Ga5AlP5As in #156, N(P) (site 1 of 5), 1/15 substitution / M08-SO / calculated width of the largest electronic gap close to EF: 3.257 eV / calculated ε(lowest unoccupied) − ε(highest occupied): 3.257 eV
MgCdHg4S6 in #8 / v2-sregTM / electron band mass: 0.09 m_e
Zn3Al4Ga in R-3m / HISS (remark: doubtful) / Poisson's ratio (Voigt–Reuss–Hill average): 0.247 / polycrystalline P-wave velocity: 5.493 km/s / transverse wave speed cT in a polycrystalline solid: 3.185 km/s / θD^el: 419.0 K
Ga8TeSe5S2 in #1, P(S) (site 1 of 2), 1/4 substitution / LDA (remark: doubtful) / total spin moment ms of the cell: 0.000 Bohr magnetons / maximum local spin moment: 0.000 Bohr magnetons